Simulation summary

* Al3InO6 in R3, No. 146, substitutional germanium impurity at the aluminum site (site 1 of 3), 1 in 12: DFT-PBE lattice constant a 5.043 Å, lattice constant c 13.49 Å, mean distance from the doped site to its 6 nearest neighbours 2.061 Å, change in volume per atom 1.748 %
* CuHfTiSb3 in Pmm2, neutral H interstitial, 24-atom cell: DFT-PBEsol density of states within about 0.4 eV of the Fermi level 0.561 states/eV per atom
* iron tetraboride (FeB4) in Pnnm, No. 58, (010)-oriented surface, 7.9 Å film: DFT-PBEsol mean distance to the nearest neighbour 1.740 Å, distance between the film's outermost nuclei 7.309 Å, shortest distance between two atoms 1.628 Å
* Ti3HfO8 in Cm, No. 8, substitutional niobium impurity at the titanium site (11-fold site), 16.7% Nb: DFT-PBE (remark: doubtful: the moment doesn't fit the electron count, so bands are partly filled on this k-mesh) net spin moment of the cell 0.556 μB, largest spin moment on one atom 0.142 μB
* Ta6ZrC7 in C2/m, No. 12, substitutional nitrogen impurity at the carbon site (site 4 of 4), 1 in 21: DFT-PBE lattice constant a 5.513 Å, lattice constant b 3.183 Å, lattice constant c 18.29 Å, mean distance from the doped site to its 6 nearest neighbours 2.302 Å, change in volume per atom -0.224 %
* ScInO3 in R-3: DFT (LDA) calculated band gap 3.16 eV
* HgSnCO in R3m: WC (remark: doubtful: it includes the strain energy of another functional's geometry) formation energy 0.06 eV/atom
* SnFe8Ti4C3 in Pm-3m, No. 221: DFT (LDA) density 8.082 g/cm³, mean distance to the nearest neighbour 2.316 Å, lattice constant a 5.462 Å, mean distance from Sn to its 8 nearest neighbours 2.465 Å, mean distance from C to its 8 nearest neighbours 2.334 Å